DFT results

At the RPBE level, RuAl (CsCl prototype), Σ5 (310)[001] symmetric tilt GB, Cl on Al site (solute coverage of one atom per 0.84 nm²) (remark: not checked against measurements) shows a segregation energy from a substitutional site in bulk RuAl (negative if bound) (most stable site) of -1.86 eV.